{"formula": "delafossite AgInO2", "sg": "R-3m", "case": "(10-10) surface, 3.8 Å film", "xc": "r²SCAN", "work function φ [eV]": 5.43}
{"formula": "ZrFe10Si2", "sg": "C2/m", "case": "neutral N interstitial, 26-atom cell", "xc": "GGA-PBEsol", "remark": "doubtful: it relaxed to a cell whose proportions differ from the given one's by over 8%", "DOS within ~0.4 eV of E_F [states/eV per atom]": 1.007, "electron spin polarization in an energy window around E_F [%]": -15.80, "cell spin magnetic moment [μB]": 32.27, "largest local magnetic moment (spin contribution) [μB]": 2.187}
{"formula": "PbMgSnSe3 (lead magnesium tin selenide)", "sg": "#5", "xc": "GGA-PBEsol", "remark": "doubtful: it relaxed to a cell whose proportions differ from the given one's by over 8%", "median energy of optical transitions [eV]": 2.604}
{"formula": "TaW3", "case": "(010) film, about 9 Å thick ({110} on the underlying cubic axes)", "xc": "GGA-PBEsol", "work function φ [eV]": 4.76}